DFT results

| Compound | Space group | Case | Functional | Remark | Result |
|---|---|---|---|---|---|
| GeO2 in the amorphous state | - | one HF molecule, at one cell's bottleneck, in a ring of 11 Ge and 11 O atoms, centred 2.02 Å from the nearest atom of the undisturbed glass, closest contact H to O 1.41 Å | transition-state theory on r2SCAN+rVV10 | not checked against measurements; a learned potential made the glass; uncertain by an order of magnitude or more; a real film may be far more permeable | log₁₀[P/(mol m⁻¹ s⁻¹ Pa⁻¹)] (that cell, dilute gas, 200 °C) -17.5; log₁₀[P/(mol m⁻¹ s⁻¹ Pa⁻¹)] (that cell, dilute gas, 400 °C) -16.8 |
| monoclinic HfO2 | P2_1/c | F_{O}-Ti_{Hf} pair, charge -1, spin 1, on the O site with 3 Hf at a mean 2.08 Å, about C1 symmetry, nucleus: Hf with 7 O at 2.07 to 2.27 Å, 3.31 Å from the atom with the most spin | hybrid DFT (HSE06) | - | local spin population from Voronoi analysis 0.010 electrons; d-projected spin magnetization within the atom's PAW sphere 0.010 electrons |
| amorphous In-Ga-Zn-O (In:Ga:Zn = 3:1:1) | - | 42 In atoms, defect-free, quenched sample 8 | HSE06 on r2SCAN geometries | such values missed their lab check, which had only other elements; a learned potential made the glass | avg. ¹¹⁵In QCC magnitude (C_Q, all sites) 203 MHz; site-averaged magnitude of the ¹¹⁵In NMR quadrupolar coupling C_Q (21 sites with 5 O in the first coordination shell) 212 MHz; site-averaged magnitude of the ¹¹⁵In NMR quadrupolar coupling C_Q (19 sites with 6 O in the first coordination shell) 200 MHz |
| wet-etch step in which HF2⁻, with NH4⁺ present, breaks the Si-Si bond of Si(OH)-Si at a corner of a ten-atom silicon cluster terminated by H (cluster model of the (111) Si face), in aqueous solution | - | 3 further explicit waters, etchant at 1 mol/L, its parts already together, associative path | LC-ωPBE-D3(BJ)/SMD//B3LYP-D4 | this method missed its lab check; no saddle was found, so a constrained structure stands in for it | TS2 free energy referenced to the infinitely separated reactants (Si–Si bond rupture and H transfer, 25 °C) 90.2 kJ/mol |
| bare wurtzite ZnO(10-10) | - | Si atom (in H4Si2; bonded to 2 H and Si, and to O of the surface; one of 2 alike) of reacted Si2H6 (split into H4Si2 (on O and Zn) and 2 × H (on Zn)), coverage 0.75 per nm² | r2SCAN ΔSCF on r2SCAN+rVV10 geometries | its lab check passed, but had no case like this; other products may be lower | Si 2p3/2 binding energy (referenced to the vacuum level of the adsorbate-free surface, calibrated to one measured line) 106.42 eV |
| AlN(0001), with three F for every four top Al atoms | - | surface Al atom (bonded to 3 N and F; 1.8 Å below the adsorbate-free surface's top heavy atom; one of 3 alike) beside reacted SiMe3Cl (split into C3H9Si (on F) and Cl (on Al)), coverage 1.00 per nm² | r2SCAN+rVV10 | the slab has an unscreened polarization field; other products may be lower | shortest Al-N bond distance 1.86 Å; distance from Al to its farthest bonded N neighbor 1.90 Å; Al–F bond length 1.96 Å |
| reaction NiCp(NO)* → Ni(Cp)* + NO* on Si-terminated NiSi2(111) precovered with 7.8 H per nm² | - | 1.15 nm² cell | rev-vdW-DF2 | the layer rearranges into a higher form than its reference, and a lower one may exist | d(Ni–N) at the transition state for the bond being cleaved 2.30 Å; magnitude of the imaginary frequency at the transition state in the rigid-slab approximation 32 cm⁻¹; total net Bader charge of the adsorbed species in the TS geometry -1.70 e; ZPE(TS) − ZPE(reactant state) -0.03 eV |
| Al2SiO5 in the amorphous state | - | reaction Al-O + HCl → Al-Cl + H-O of one molecule with one Al-O bond, at the bond with the lowest transition state found | rev-vdW-DF2 on r2SCAN+rVV10 geometries | barely checked against measurements; a learned potential made the glass; probably about 0.2 eV too low, to judge by coupled cluster on molecules; the search is unsure in glasses with a metal; the molecule may have easier ways to react | energy barrier relative to the most stable pre-reaction complex at the bond 0.37 eV |
| wurtzite GaN | P6_3mc | F_{N}-Mn_{Ga} pair, net spin 4 μB at charge 0 and 5 μB at charge -1 | DFT (r2SCAN) | one charge is never the lowest (negative U); may be a broken-symmetry spin state; it has rearranged away from the named sites; such barriers missed their lab check, and real ones can be far lower | Eb,n (classical, CC diagram, q = 0 before capture) 0.27 eV |
| WN | Pm-3m | O_{i} defect, most stable site, O takes a site of N and pushes that atom out, O next to 4 W, host N displaced off the lattice sites | DFT (r2SCAN) | - | net Bader charge of oxygen -1.25 e; V_Bader(O) 10.2 Å3 |
| gas-phase reaction SiH2I2 + Si(CH3)3(N(CH3)2) → SiHI2N(CH3)2 + SiH(CH3)3 | - | - | transition-state theory with Eckart tunneling on r2SCAN-D4//ωB97X-D3(BJ) | not checked against measurements | log10 of the high-pressure-limit rate constant (cm³ molecule⁻¹ s⁻¹) at 100 °C -29.7; log10 of the high-pressure-limit rate constant (cm³ molecule⁻¹ s⁻¹) at 200 °C -27.0; log10 of the high-pressure-limit rate constant (cm³ molecule⁻¹ s⁻¹) at 300 °C -25.2; log10 of the high-pressure-limit rate constant (cm³ molecule⁻¹ s⁻¹) at 400 °C -23.9 |
| OH-terminated α-cristobalite SiO2(101) with 4.9 single Si-OH groups per nm² | - | band of the O-H stretch of weakly hydrogen-bonded OH bonded to Si (the higher in wavenumber of 2 such; one mode per cell) at the reacting site after the step Zn-O-H* + HfCl4 → Zn-O-HfCl3* + HCl (earlier: ZnMe2 binds at O-H and loses Me as CH4, then H2O replaces the grafted group's Me with OH, releasing CH4), 1.6 nm² cell | r2SCAN+rVV10 | such values missed their lab check in r2SCAN+rVV10; the product may have lower forms | vibrational frequency in the harmonic approximation 3790 cm⁻¹; ν̃_harm with H replaced by ²H 2761 cm⁻¹ |